DFT results

| formula | symmetry | functional | result |
|---|---|---|---|
| AuSiNS | C2/c | DFT (r2SCAN) | mass density 6.54 g/cm3; E_compound − E_competing phases 96 meV atom⁻¹; cohesive energy 4.61 eV per atom |
| Zr₂OsIrSb | P3m1 | DFT (r2SCAN) | enthalpy of formation -0.65 eV per atom |
| BiAl₃Te₃ | C222₁ | r2SCAN+rVV10 | mass density 5.01 g/cm3; E_compound − E_competing phases 18 meV atom⁻¹; cohesive energy 3.40 eV per atom |
| NbCo₃P₂ | Pmmn | DFT (PBEsol) | mass density 7.98 g/cm3; electronic density of states at the Fermi level N(EF) 0.66 per eV per atom |
| MgTi₄Mn₂ (01-12) | R-3m | DFT (r2SCAN) | WF 3.42 eV |
| Cd₂FeOsO₆ | P2₁/c | r2SCAN+U | atomic volume 11.2 Å³ per atom |
| MgMo₂O₅ | Cmcm | r2SCAN+U | computed band gap 1.68 eV |
| VSb₃S₆ | C2/m | r2SCAN+rVV10 | mass density 4.39 g/cm3; E_compound − E_competing phases 28 meV atom⁻¹; cohesive energy 3.71 eV per atom |
| As₂TeS₂ | P4/mbm | r2SCAN+rVV10 | atomic volume 24.0 Å³ per atom |
| TiTaMn₄ | P6₃mc | DFT (PBEsol) | bulk elastic modulus 261 GPa |
| Sb₂B₃N₃Te₃ | P321 | DFT (r2SCAN) | total magnetic moment per atom 0.00 Bohr magnetons per atom |
| Mo2TcO8 | C2/m | r2SCAN+U | G 26 GPa; Young's modulus (Y) 60 GPa |